DFT results

MgZnSe2 [P-4m2, tetragonal], K interstitial, alloy with an ordered atomic arrangement by DD-RSH-CAM (remark: the carriers may be the host's own; a lower state may be missing; this method missed its lab check) -> charge-state transition level (+1/0) referenced to the VBM 3.29 eV, charge-state transition level (+1/0) under the CBM 0.46 eV
zinc-blende ZnS [F-43m], S on Zn's site, in its lowest form at each charge by r²SCAN (remark: not checked against measurements) -> charge-state transition level (+1/0) referenced to the VBM 0.28 eV, shift per unit pressure of the (+1/0) defect level measured from the valence band edge, ET − EV -37 meV/GPa, pressure coefficient of EC − ε(+1/0) 96 meV/GPa